First-principles data

lone gallium atom on a free-standing one-layer 1H-WSe$_{2}$ membrane with a top-side Se vacancy dimer, where it lands from above by r2SCAN+rVV10 (remark: this method missed its lab check) → vertical displacement from the sheet midplane, upward positive 1.45 Å
isolated Zr atom on defective free-standing ML GaS (one V_S, upper face), at the transition state for passing through by r2SCAN+rVV10 → vertical displacement from the sheet midplane, upward positive -3.43 Å, Bader partial charge of zirconium 1.69 e, Hirshfeld spin moment of Zr 0.10 μB, total magnetic moment 0.0 μB, d$_{min}$(Zr–S) 2.43 Å, d$_{min}$(Zr–Ga) 2.52 Å
single V atom on free-standing monolayer 1H-TaS$_{2}$ with one S of the top layer substituted by O, where it lands from below by rev-vdW-DF2 (remark: the same calculation in r2SCAN+rVV10 missed its lab check) → vertical displacement from the sheet midplane, upward positive -2.08 Å